Simulation summary

Formula	Method	Nearest surface Rh distance from adsorbate B [angstrom]	Nearest surface Rh distance from adsorbate C [angstrom]	Nearest surface Rh distance from adsorbate O [angstrom]	Length of the B–O bond in the adsorbed state [angstrom]	Longest O–C bond in the adsorbed species [angstrom]	Maximum C–C bond distance in the adsorbate [angstrom]
BOC(CF3)(CHC(CF3)(O)) on the (211) surface of rhodium	rev-vdW-DF2	2.18	2.10	2.14	1.38	1.43	1.54